First-principles data

Crystal; Space group; System; Theory; Remark; Result
Mo2C; P-31m; Ge substituting for C (site 2 of 2), 1 in 9; r2SCAN+SOC; -; density of states N(E) averaged over approximately EF ± 0.4 eV 0.636 states/eV per atom
(100)-oriented TaNb2Ru5 surface; Pbam; thickness t = 8.1 Å; HISS; -; computed band gap Eg 0.0 eV
fcc ruthenium; -; Ni_{Ru}, 1/27 substitution; PET-OMat-S (machine-learned potential); -; substitution energy 0.2 eV
Ca5MnP4; Cm; -; DFT (PBEsol); not the ground state; computed ε(lowest unoccupied) − ε(highest occupied) 0.075 eV